Simulation summary

isolated slab with 8 metal-atom layers built from bulk P21/c HfO2 in the (-101) orientation, with 2 H2O taken up on each face per 35 Å² cell
functional: r2SCAN+rVV10
remark: not checked against measurements
⟨d_bond⟩ in cation layer 1 from the surface (both faces averaged): 2.109 Å
⟨d_bond⟩ in cation layer 2 from the surface (both faces averaged): 2.126 Å
⟨d_bond⟩ in cation layer 3 from the surface (both faces averaged): 2.126 Å
⟨d_bond⟩ in cation layer 4 from the surface (both faces averaged): 2.125 Å

freestanding (011)-oriented Hf0.5Zr0.5O2 thin film 8 cation layers thick, cut from the ferroelectric orthorhombic Pca2_1 phase, polar axis c, Hf and Zr in alternate planes, at +1.5% biaxial strain, with 1 × (OH⁻ added on the positive face and H⁺ added on the negative face) per 39 Å² cell
functional: r2SCAN+rVV10
remark: not checked against measurements
mean metal–ligand bond distance ⟨d⟩ in metal layer 1 numbered from the positive polar face: 2.090 Å
mean metal–ligand bond distance ⟨d⟩ in metal layer 2 numbered from the positive polar face: 2.148 Å
mean metal–ligand bond distance ⟨d⟩ in metal layer 3 numbered from the positive polar face: 2.149 Å
mean metal–ligand bond distance ⟨d⟩ in metal layer 4 numbered from the positive polar face: 2.149 Å
mean metal–ligand bond distance ⟨d⟩ in metal layer 5 numbered from the positive polar face: 2.146 Å
mean metal–ligand bond distance ⟨d⟩ in metal layer 6 numbered from the positive polar face: 2.144 Å

a free-standing (101) film of 8 cation layers cut from polar orthorhombic (Pca21) ZrO2, polar axis c, with 4 H2O taken up on each face and 1 × (H⁺ taken off on the positive face and H⁺ added on the negative face) per 37 Å² cell
functional: r2SCAN+rVV10
remark: not checked against measurements
mean metal–ligand bond distance ⟨d⟩ in metal layer 1 numbered from the positive polar face: 2.150 Å
mean metal–ligand bond distance ⟨d⟩ in metal layer 2 numbered from the positive polar face: 2.139 Å
mean metal–ligand bond distance ⟨d⟩ in metal layer 3 numbered from the positive polar face: 2.146 Å
mean metal–ligand bond distance ⟨d⟩ in metal layer 4 numbered from the positive polar face: 2.146 Å
mean metal–ligand bond distance ⟨d⟩ in metal layer 5 numbered from the positive polar face: 2.148 Å
mean metal–ligand bond distance ⟨d⟩ in metal layer 6 numbered from the positive polar face: 2.147 Å